Simulation summary

## CdSnSCl₂ in Cmcm, 2D slab, 2 layers
HSE12s results
ionization potential (IP): 6.4 eV

## BaTiF₆, (112̄0)-oriented film, about 7 Å thick, with Cl for the outermost F
N12-SX results
ionization potential (IP): 8.9 eV

## KTaN₂ in I4̄2d, (110) facet, 6.1 Å film
SCAN+rVV10 results
ionization potential (IP): 3.6 eV

## SrGa₂Si₂ in P3̄m1, (112̄0) facet, 8.4 Å film
MS-PBEl results
ionization potential (IP): 3.2 eV

## ordered InP₀.₆Sb₀.₄ in C2, (100) facet, 14.5 Å film
GGA-PBEsol results
ionization potential (IP): 4.4 eV

## Cs₃F₂Cl in P3̄m1, (101̄0) facet, 11.4 Å film
HISS results
ionization potential (IP): 6.9 eV

## RaTe, (110)-oriented film, about 13 Å thick, with Ba for the outermost Ra
HSE03 results
ionization potential (IP): 4.2 eV

## Ca₃N₂ in P3̄m1, (101̄1) facet, 17.8 Å film
r²SCAN results
ionization potential (IP): 2.5 eV

## LiAuC₂ in P6̄m2, (112̄0) facet, 5.6 Å film
GGA-PBEsol results
ionization potential (IP): 5.8 eV

## KLiMgO₂ in C2/m, (110) facet, 9.5 Å film
HSE results
ionization potential (IP): 4.4 eV

## Pb4Se3Te in P4/mmm, (110) surface, 6.2 Å film
GGA-PBEsol results
ionization potential (IP): 4.4 eV

## B₄CO₄ in I4̄, (110) facet, 12.1 Å film
MVS results
ionization potential (IP): 7.3 eV

## MgBe₂S₃ in Cc, (010) facet, 16.4 Å film
HLE17 results
ionization potential (IP): 7.6 eV

## TlCdBr₃ in Pnma, (010) facet, 8.2 Å film
N12 results
remark: doubtful: a label or description may not fit the structure that was computed
ionization potential (IP): 6.3 eV

## ordered W₀.₆Mo₀.₄S₂ in Cm, 2D slab, 2 layers
N12 results
remark: doubtful
ionization potential (IP): 5.2 eV

## ordered CdS₀.₂₅Se₀.₅Te₀.₂₅ in I4̄2m, (100) facet, 9.2 Å film
r²SCAN results
remark: doubtful: the cell's symmetry or starting geometry may have kept it from a lower structure
ionization potential (IP): 4.8 eV

## ordered W₀.₄Mo₀.₆S₁.₈Se₀.₂, 2D slab
r2SCAN+D3(BJ)-ATM results
remark: doubtful
ionization potential (IP): 5.9 eV

## SrHOBr in P6₃mc, (112̄0) facet, 4.1 Å film
HSE results
ionization potential (IP): 7.2 eV

## PtTeSe₄ in C2/m, 2D slab, 1 layer
DFT-LDA results
ionization potential (IP): 5.5 eV

## SrCa₅S₆ in C2/m, (010) facet, 18.1 Å film
r2SCAN+D3(BJ)-ATM results
ionization potential (IP): 4.6 eV

## K₂AgCoH₆ in P3̄m1, (112̄0) facet, 8.4 Å film
GGA-PBEsol results
ionization potential (IP): 3.6 eV

## AgInGeO₄ in I4̄, (100) facet, 8.1 Å film
r²SCAN results
ionization potential (IP): 7.3 eV

## L-Mg₂NF, (110) facet, 7.4 Å film
GGA-PBEsol results
ionization potential (IP): 4.2 eV

## CuGe₂P₃ in Imm2, (100) facet, 7.6 Å film
MS1 results
ionization potential (IP): 5.1 eV